DFT results

compound & case & method & remark & result \\
\hline
freestanding Hf$_{0.5}$Zr$_{0.5}$O$_{2}$ membrane with (100) faces and 6 cation layers, derived from the antipolar orthorhombic Pbca polymorph & indexed on a 10.0 × 5.2 × 5.1 Å cell, Hf and Zr in alternate planes, at -3% biaxial strain, bare & r2SCAN+rVV10 & not checked against measurements; it may have no barrier to the lower form; only metastable & d_1,2 (cation layers numbered from the surface, mean of both surfaces) 2.657 Å; d_2,3 (cation layers numbered from the surface, mean of both surfaces) 2.749 Å; d_3,4 (cation layers numbered from the surface, mean of both surfaces) 2.397 Å \\
unsupported 6-cation-layer HfO$_{2}$ (100) slab cleaved from the monoclinic P21/c phase & with 2 NH3 taken up on each face per 27 Å² cell & r2SCAN+rVV10 & not checked against measurements & d_1,2 (cation layers numbered from the surface, mean of both surfaces) 2.207 Å; d_2,3 (cation layers numbered from the surface, mean of both surfaces) 2.784 Å; d_3,4 (cation layers numbered from the surface, mean of both surfaces) 2.234 Å \\
t-ZrO$_{2}$ (110) slab in vacuum (P42/nmc, 6 cation layers) & indexed on a 3.6 × 3.6 × 5.2 Å cell, 2×1 cell, bare, held to its symmetry & r2SCAN+rVV10 & not checked against measurements; keeps its phase only while its symmetry is held & d_1,2 (cation layers numbered from the surface, mean of both surfaces) 2.463 Å; d_2,3 (cation layers numbered from the surface, mean of both surfaces) 2.598 Å; d_3,4 (cation layers numbered from the surface, mean of both surfaces) 2.538 Å \\
a free-standing (001) film of 6 cation layers cut from brookite (Pbca) TiO2 & indexed on a 9.2 × 5.4 × 5.1 Å cell, with 2 HCl taken up on each face per 50 Å² cell & r2SCAN+rVV10 & not checked against measurements & d_1,2 (cation layers numbered from the surface, mean of both surfaces) 2.542 Å; d_2,3 (cation layers numbered from the surface, mean of both surfaces) 2.572 Å; d_3,4 (cation layers numbered from the surface, mean of both surfaces) 2.560 Å \\
12-cation-layer α-Al$_{2}$O$_{3}$(10$\bar{1}$0) slab (corundum, R$\bar{3}$c) in vacuum & indexed on a 4.8 × 4.8 × 13.0 Å cell, at -2% biaxial strain, bare & r2SCAN+rVV10 & not checked against measurements & d_1,2 (cation layers numbered from the surface, mean of both surfaces) 1.380 Å; d_2,3 (cation layers numbered from the surface, mean of both surfaces) 1.541 Å; d_3,4 (cation layers numbered from the surface, mean of both surfaces) 1.368 Å; d_4,5 (cation layers numbered from the surface, mean of both surfaces) 1.410 Å; d_5,6 (cation layers numbered from the surface, mean of both surfaces) 1.377 Å; d_6,7 (cation layers numbered from the surface, mean of both surfaces) 1.400 Å \\